First-principles data

r2SCAN gives Ru_Al at the Σ3 (112)[1-10] STGB in CsCl-type NiAl (substitutional at an Al site 3.6 Å from the GB plane, one solute per 0.80 nm²) (remark: not checked against measurements; a lower, rearranged form isn't counted) an energy of the segregated solute minus that of the solute on a substitutional site in bulk NiAl of -0.04 eV.